DFT results

* tetragonal ScMnFeB₂ (space group I4̄m2, No. 119): r2SCAN volume dependence of the magnetic moment, ∂ln m/∂ln V 1.53, inverse volume compressibility 186 GPa